Task: estimate the DFT (r2SCAN) result for orthorhombic Li2NiOsIr4 (space group #25).
Answer: bulk modulus B0 240 GPa

Q: What does r2SCAN+rVV10 give for the (116) face of tetragonal Zn2SnP2Te (space group #119)?
A: The surface energy γ is 0.74 J/m^2.

Task: estimate the r2SCAN+rVV10 result for tetragonal GaGe2Bi (space group #122).
Answer: bulk modulus B0 55 GPa

Task: estimate the r2SCAN+rVV10 result for cubic NdOF (space group #216).
Answer: theoretical density 6.76 g/cm^3 and signed distance to the hull of all other phases (positive above) 43 meV per atom
Experiment gives NdOF (phase not stated) a density of 6.69 g/cm³.

Q: What does hybrid DFT (HSE06) give for tetragonal Al4SnGeTe2 (space group #121)?
A: The calculated Eg^dir is 1.44 eV.

Task: estimate the DFT (r2SCAN) result for rhombohedral TaNb6Al (space group #166).
Answer: net spin moment 0.00 μB per atom

Task: estimate the r2SCAN+D4 result for W6Mo (space group R-3m).
Answer: cell volume per atom 15.8 Å³ per atom

Task: estimate the DFT (r2SCAN) result for IrO2 (space group P42/mnm).
Answer: intermediate-to-maximum principal plasma frequency ratio 1, solar absorptivity of a planar surface 60 % and visible light transmittance of a film 20 nm thick 64 %

Q: What does r2SCAN+rVV10 give for monoclinic Na2CuAsS4 (space group #7)?
A: The shear modulus μ is 13 GPa and the tensile modulus is 33 GPa.

Q: What does DFT (r2SCAN) give for trigonal Hf7GaO (space group #156)?
A: The calculated energy band gap is 0.00 eV.

Q: What does r2SCAN+D4 give for rhombohedral Cd2TeI2 (space group #166)?
A: The net spin moment is 0.00 μB per atom.

Q: What does DFT (r2SCAN) give for LaSiP3 (space group Pna21)?
A: The bulk modulus B0 is 64 GPa.

Q: What does DFT (r2SCAN) give for triclinic ZnHf2Zr3Ta2O16 (space group #1)?
A: The shear modulus μ is 87 GPa and the tensile modulus is 227 GPa.

Task: estimate the Boltzmann equation in the hybrid HSE06, with Co's mass set to 27 result for rhombohedral Co3AlO6 (space group #146) (temperature: 300, mass of: Co, mass: 27.0).
Answer: HSE06 Boltzmann-transport mean phonon thermal conductivity at 300 K with mass substitution on one element 77.91 W/(m·K), largest principal value of the HSE06 BTE lattice thermal conductivity tensor at 300 K after mass substitution on one element 85.59 W/(m·K), HSE06 Boltzmann-transport lattice thermal conductivity κl along the poorest-conducting direction at 300 K after mass substitution on one element 74.07 W/(m·K), ratio of maximum to minimum directional lattice thermal conductivity at 300 K from the Boltzmann transport equation with HSE06 and a modified atomic mass for one element 1.16, average isotopically pure lattice thermal conductivity at 300 K (BTE, HSE06, atomic mass of one element changed) 78.11 W/(m·K) and mean relative phonon linewidth at 300 K (BTE, HSE06, one element's mass changed) 0.25 %

Q: What does r2SCAN+rVV10 give for BSF (space group P63mc)?
A: The net spin moment is 0.00 μB per atom.

Task: estimate the DFT (PBEsol) result for tetragonal Tc2CuIn8 (space group #123).
Answer: logarithmic average phonon frequency ω_log 12.1 meV, clean-limit London penetration depth 78 nm, intrinsic coherence length ξ0 425 nm, superconducting gap anisotropy on the Fermi surface 131 % and electron–phonon coupling constant times mean square phonon energy 112 meV²

Task: estimate the DFT (r2SCAN) result for tetragonal AgTe3 (space group #139).
Answer: shear modulus μ 19 GPa and tensile modulus 50 GPa

Q: What does r2SCAN+rVV10 give for KGaGeAs2 (space group R3m)?
A: The net spin moment is 0.00 μB per atom.

Task: estimate the DFT (r2SCAN) result for tetragonal DyNiSb2 (space group #129) (remark: 4f levels left out).
Answer: calculated energy band gap 0.00 eV

Task: estimate the hybrid DFT (HSE06) result for cubic Nd2CdTe4 (space group #227) (remark: 4f levels left out).
Answer: calculated Eg^dir 0.49 eV

Task: estimate the hybrid DFT (HSE06) result for ZnIn2SiN4 (space group Pc).
Answer: calculated energy band gap 2.23 eV

Q: What does r2SCAN, for the best-conducting or the mean polarisation give for rhombohedral TiW5Re2 (space group #166) (remark: above a zero of ε1 at 1.84 eV that is too damped to count)?
A: The lowest plasmon energy (best-conducting or mean polarization) is 16.01 eV.

Q: What does derived from AMSET without the carriers' screening of phonons (r2SCAN's bands fitted to HSE06's, with spin-orbit coupling), and from the phonons' Boltzmann equation (r2SCAN+rVV10) give for monoclinic Cu2HfTe3 (space group #12) (temperature: 300)?
A: The ZT_max (p-type, T = 600 K, κph scaled from 300 K) is 0.51.

Q: What does DFT (r2SCAN) give for trigonal Mg2Zr7N9 (space group #164)?
A: The calculated energy band gap is 0.00 eV.